Calculated properties

Sc2Zn16In (R3m) by r2SCAN → density of states at the Fermi energy 0.20 per eV per atom